First-principles data

Task: estimate the LDA result for a sheet of WSSe (Cm) (2 layers) (remark: doubtful).
Answer: ionization energy 5.3 eV

Task: estimate the GGA-PBEsol result for 2H-ZnS(10-10) surface (9.8 Å thick layer).
Answer: ionization energy 6.0 eV
Measurements on ZnS (phase not stated) find an ionisation energy of 7.5 eV.

Task: estimate the MS2 result for a (001) slab of LiF (~10 Å thick).
Answer: ionization energy 7.9 eV

Task: estimate the HSE03 result for a sheet of SiSSe (P3m1) (1 layer) (remark: doubtful).
Answer: ionization energy 6.0 eV

Q: What does GGA-PBEsol give for a (10-10) slab of GaSc2N3 (~8 Å thick ({211} of the parent cubic lattice))?
A: The ionization energy is 4.3 eV.

Task: estimate the HSE06@PBE result for MgO2(11-20) surface (R-3m, #166) (4.8 Å thick layer).
Answer: ionization energy 5.6 eV

Task: estimate the LDA result for the (001) surface of rock-salt AgCl (Fm-3m) (11.2 Å film).
Answer: ionization energy 6.0 eV
As measured, AgCl (Fm-3m) has an ionisation energy of 6 eV (photoemission threshold).

Task: estimate the GGA-PBEsol result for hexagonal GaInO3(10-10) surface (8.6 Å thick layer).
Answer: ionization energy 6.2 eV

Q: What does PW91 give for HfSiO4(110) surface (I41/amd, #141) (11.6 Å thick layer)?
A: The ionization energy is 8.0 eV.

Task: estimate the GGA-PBE result for wurtzite ZnSe(10-10) surface (14.0 Å thick layer).
Answer: ionization energy 5.7 eV
As measured, ZnSe (phase not stated) has an ionisation energy of 6.82 eV (photothreshold).

Q: What does vdW-DF give for Al3GaS6(010) surface (Cm, #8) (5.4 Å thick layer)?
A: The ionization energy is 5.9 eV.

Q: What does LDA give for Zn5Se4Te(11-20) surface (R3m, #160) (8.0 Å thick layer)?
A: The ionization energy is 5.7 eV.